First-principles data

* ordered Ta0.5Nb0.5Fe3 (P4/mmm): GGA-PBEsol energy of mixing from NbFe3 and TaFe3 in the Pm-3m structure 0.321 meV/atom